[r2SCAN on r2SCAN+rVV10 geometries] bare TiN (100) substrate, C atom (bonded to H and 2 C; one of 5 alike) of intact adsorbed aniline, coverage 0.86 per nm²: Bader charge on C in the ground state = -0.03 e, final-state Bader charge of C, including the core-hole charge = -1.32 e, extra electrons in the adsorbate's Bader volumes with the core hole relative to the ground state (overestimate of charge transfer) = 0.94, spread of the C 1s initial-state shifts across like atoms (highest minus lowest) = 0.25 eV
[r2SCAN on r2SCAN+rVV10 geometries] CH3-functionalized a-SiO2 with 4.1 Si-CH3 sites per nm², surface C atom (bonded to 3 H, and to C of the adsorbate; 1.1 Å above the adsorbate-free surface's top heavy atom) beside reacted HCOOH (turned into C2H5O2 (with CH3 from the slab, on Si)), coverage 0.69 per nm² (remark: one small patch, and a learned potential made the glass; other products may be lower): Bader charge on C in the ground state = -0.03 e, final-state Bader charge of C, including the core-hole charge = -1.10 e
[r2SCAN on r2SCAN+rVV10 geometries] clean (0001) surface of ruthenium, C atom (bonded to 2 O and C) of intact adsorbed acetic acid, coverage 0.99 per nm²: Bader charge on C in the ground state = 1.58 e, final-state Bader charge of C, including the core-hole charge = 0.33 e, extra electrons in the adsorbate's Bader volumes with the core hole relative to the ground state (overestimate of charge transfer) = 0.92
[r2SCAN on r2SCAN+rVV10 geometries] Si0.5Ge0.5(100)-(2×1) slab whose dimer atoms each carry one H, C atom (in C4H9O; bonded to 3 H and C) of reacted butanal (turned into C4H9O (with H from the slab, on Si)), coverage 0.82 per nm² (remark: one random arrangement of the alloy; other products may be lower): Bader charge on C in the ground state = 0.09 e, final-state Bader charge of C, including the core-hole charge = -1.08 e, extra electrons in the adsorbate's Bader volumes with the core hole relative to the ground state (overestimate of charge transfer) = 0.08
[r²SCAN] diamond-cubic Ge (Fd-3m), C on Ge's site next to N on Ge's site, at the measured lattice, charge -1, atom: C with 3 Ge at 1.94 Å, part of the defect: ground-state Bader charge of C = -1.25 e
[r2SCAN on r2SCAN+rVV10 geometries] hydroxylated m-HfO2(-111) with terminal and bridging OH coverages of 2.3 and 2.3 nm⁻², C atom (bonded to 2 H, C and Si) of intact adsorbed Si(nPr)Cl3, coverage 0.76 per nm² (remark: at best metastable, as a reacted form is lower): Bader charge on C in the ground state = -0.70 e, final-state Bader charge of C, including the core-hole charge = -1.37 e, extra electrons in the adsorbate's Bader volumes with the core hole relative to the ground state (overestimate of charge transfer) = 0.12
[r2SCAN on r2SCAN+rVV10 geometries] β-Si3N4(0001) (6.0 NH2/nm², 6.0 NH/nm²), C atom (in C6H19HfN4; bonded to 2 H, N and C; one of 2 alike) of the adsorbed product of the step N-Hf(NEtMe)3* + N2H4 → N-Hf(NEtMe)2(NHNH2)* + HNEtMe (earlier: Hf(NEtMe)4 binds at N-H and loses NEtMe as HNEtMe), coverage 0.67 per nm² (remark: the product may have lower forms): Bader charge on C in the ground state = 0.40 e, final-state Bader charge of C, including the core-hole charge = -0.73 e, extra electrons in the adsorbate's Bader volumes with the core hole relative to the ground state (overestimate of charge transfer) = 0.11, spread of the C 1s initial-state shifts across like atoms (highest minus lowest) = 0.13 eV
[r2SCAN on r2SCAN+rVV10 geometries] bare a-InGaZnO4 surface, C atom (bonded to 2 H and 2 C) of intact adsorbed (3-dimethylaminopropyl)dimethylindium, coverage 0.86 per nm² (remark: one small patch, and a learned potential made the glass; partly dissociated, with a bond stretched by over 18%; at best metastable, as a reacted form is lower): Bader charge on C in the ground state = 0.05 e, final-state Bader charge of C, including the core-hole charge = -1.07 e, extra electrons in the adsorbate's Bader volumes with the core hole relative to the ground state (overestimate of charge transfer) = 0.18
[r2SCAN on r2SCAN+rVV10 geometries] amorphous Al2O3 with 7.2 F per nm², C atom (bonded to 3 H and C; one of 2 alike) of intact adsorbed iPrOH, coverage 0.90 per nm² (remark: one small patch, and a learned potential made the glass; the surface is metastable, as it has a lower form): Bader charge on C in the ground state = 0.03 e, final-state Bader charge of C, including the core-hole charge = -1.11 e, extra electrons in the adsorbate's Bader volumes with the core hole relative to the ground state (overestimate of charge transfer) = 0.06
[r2SCAN on r2SCAN+rVV10 geometries] clean (111) surface of copper, C atom (bonded to H and 2 C) of intact adsorbed acetylacetone (enol), coverage 1.14 per nm²: Bader charge on C in the ground state = 0.10 e, final-state Bader charge of C, including the core-hole charge = -1.28 e, extra electrons in the adsorbate's Bader volumes with the core hole relative to the ground state (overestimate of charge transfer) = 0.70
[r²SCAN] cubic Si (Fd-3m), C_Si at the ESF on the (111) plane, charge 0: carbon Bader net charge at the nearest site to the fault plane = -2.48 e, dNN(C), site closest to fault plane = 2.013 Å, net atomic charge of C from Bader analysis, far from the fault = -2.48 e, nearest-neighbor distance of C far from the fault = 2.011 Å, ΔV_rel at a site remote from the fault plane = -24.9 Å^3
[r2SCAN on r2SCAN+rVV10 geometries] clean (111) surface of rhodium, C atom (bonded to H, 2 C and Ru; C-C 1.41 to 1.43 Å, C-Ru 2.28 Å; one of 3 alike) of intact adsorbed Ru(EtCp)2, coverage 1.01 per nm² (remark: partly dissociated, with a bond stretched by over 18%): Bader charge on C in the ground state = -0.10 e, final-state Bader charge of C, including the core-hole charge = -1.25 e, extra electrons in the adsorbate's Bader volumes with the core hole relative to the ground state (overestimate of charge transfer) = 0.84, spread of the C 1s initial-state shifts across like atoms (highest minus lowest) = 0.16 eV
[r2SCAN on r2SCAN+rVV10 geometries] bare Ta(110), C atom (in C2H5O; bonded to 3 H and C) of reacted EtOH (split into C2H5O (on Ta) and H (on Ta)), coverage 0.81 per nm² (remark: other products may be lower): Bader charge on C in the ground state = -0.04 e, final-state Bader charge of C, including the core-hole charge = -1.16 e, extra electrons in the adsorbate's Bader volumes with the core hole relative to the ground state (overestimate of charge transfer) = 0.32
[r2SCAN on r2SCAN+rVV10 geometries] bare AlN(10-10), C atom (in C2H3O2; bonded to 2 O and C) of reacted acetic acid (split into C2H3O2 (on Al) and H (on N)), coverage 1.08 per nm² (remark: other products may be lower; less sure, as electrons probably drifted into a level that the hole pulls down): final-state Bader charge of C, including the core-hole charge = 0.47 e, extra electrons in the adsorbate's Bader volumes with the core hole relative to the ground state (overestimate of charge transfer) = 0.56
[r2SCAN on r2SCAN+rVV10 geometries] bare RuAl (110) substrate, C atom (in CH3; bonded to 3 H, and to 2 Ru of the surface) of reacted SiMe3Cl (split into C2H6Si (on Ru), CH3 (on Ru) and Cl (on Al and Ru)), coverage 1.00 per nm² (remark: other products may be lower): Bader charge on C in the ground state = -0.31 e, final-state Bader charge of C, including the core-hole charge = -1.09 e, extra electrons in the adsorbate's Bader volumes with the core hole relative to the ground state (overestimate of charge transfer) = 0.73
[r²SCAN] hexagonal TaSi2 (P6222), C substituting for Si at the (0001) stacking fault, with a shift of 1/6[2-1-10]: carbon Bader net charge at the nearest site to the fault plane = -1.61 e, dNN(C), site closest to fault plane = 2.071 Å, net atomic charge of C from Bader analysis, far from the fault = -1.21 e, nearest-neighbor distance of C far from the fault = 2.386 Å, ΔV_rel at a site remote from the fault plane = -6.4 Å^3
[r2SCAN on r2SCAN+rVV10 geometries] bare W(110), C atom (in C6H5S; bonded to H and 2 C, and to W of the surface; C-C 1.44 to 1.47 Å, C-surface W 2.20 Å; one of 2 alike) of reacted PhSH (split into C6H5S (on W) and H (on W)), coverage 0.88 per nm² (remark: other products may be lower): Bader charge on C in the ground state = -0.15 e, final-state Bader charge of C, including the core-hole charge = -1.27 e, extra electrons in the adsorbate's Bader volumes with the core hole relative to the ground state (overestimate of charge transfer) = 0.87
[r²SCAN] BN (F-43m), C on N's site at the coherent twin boundary on (111), a rotation twin, charge -1: carbon Bader net charge at the nearest site to the fault plane = -2.63 e, dNN(C), site closest to fault plane = 1.551 Å, net atomic charge of C from Bader analysis, far from the fault = -2.64 e, nearest-neighbor distance of C far from the fault = 1.55 Å
[r2SCAN on r2SCAN+rVV10 geometries] Ir(111)-(2×2)-O (θ = 1/4, fcc sites), C atom (in C2H5; bonded to 3 H and C) of reacted AlEt3 (split into C4H10Al (on Ir and O) and C2H5 (on O)), coverage 0.98 per nm² (remark: other products may be lower): Bader charge on C in the ground state = 0.06 e, final-state Bader charge of C, including the core-hole charge = -1.10 e, extra electrons in the adsorbate's Bader volumes with the core hole relative to the ground state (overestimate of charge transfer) = 0.43
[r2SCAN on r2SCAN+rVV10 geometries] clean (0001) surface of cobalt, C atom (in CH3In; bonded to 3 H and In) of reacted InMe3 (split into CH3In (on Co) and 2 × CH3 (on Co)), coverage 1.19 per nm² (remark: other products may be lower; the hole is probably overscreened in this small cell; a charge-transfer final state, so the main line may lie higher): final-state Bader charge of C, including the core-hole charge = -1.19 e, extra electrons in the adsorbate's Bader volumes with the core hole relative to the ground state (overestimate of charge transfer) = 0.93
[r2SCAN on r2SCAN+rVV10 geometries] clean (110) surface of molybdenum, C atom (bonded to O and Mo, and to 3 Mo of the surface; C-O 1.36 Å, C-Mo 2.51 Å, C-surface Mo 2.02 to 2.28 Å; one of 2 alike) of intact adsorbed Mo(CO)6, coverage 0.89 per nm² (remark: partly dissociated, with a bond stretched by over 18%): Bader charge on C in the ground state = -0.20 e, final-state Bader charge of C, including the core-hole charge = -0.71 e, extra electrons in the adsorbate's Bader volumes with the core hole relative to the ground state (overestimate of charge transfer) = 1.07, spread of the C 1s initial-state shifts across like atoms (highest minus lowest) = 0.08 eV
[r2SCAN on r2SCAN+rVV10 geometries] CoSi2(111) (bare, Si-Co-Si termination), C atom (bonded to 3 H and Al, and to Co of the surface) of intact adsorbed AlMe3, coverage 0.91 per nm² (remark: at best metastable, as a reacted form is lower): Bader charge on C in the ground state = -0.56 e, final-state Bader charge of C, including the core-hole charge = -1.28 e, extra electrons in the adsorbate's Bader volumes with the core hole relative to the ground state (overestimate of charge transfer) = 0.56
[r2SCAN on r2SCAN+rVV10 geometries] pristine NiSi(010) in the Pnma setting with b as the smallest lattice parameter, C atom (in C5H5; bonded to H and 2 C, and to Si of the surface) of reacted MgCp2 (split into C5H5Mg (on Ni) and C5H5 (on Ni and Si)), coverage 0.89 per nm² (remark: the thin slab distorts; the surface is metastable, as it has a lower form; other products may be lower): Bader charge on C in the ground state = -0.64 e, final-state Bader charge of C, including the core-hole charge = -1.37 e, extra electrons in the adsorbate's Bader volumes with the core hole relative to the ground state (overestimate of charge transfer) = 0.65
[r2SCAN on r2SCAN+rVV10 geometries] gaseous trimethylaluminium dimer (Al2Me6), C atom (bonded to 3 H and 2 Al; one of 2 alike), isolated molecule: Bader charge on C in the ground state = -0.84 e, final-state Bader charge of C, including the core-hole charge = -1.45 e
[r2SCAN on r2SCAN+rVV10 geometries] bare Al(111), C atom (bonded to 3 H and N; one of 2 alike) of intact adsorbed SiMe3(NMe2), coverage 0.91 per nm²: Bader charge on C in the ground state = 0.26 e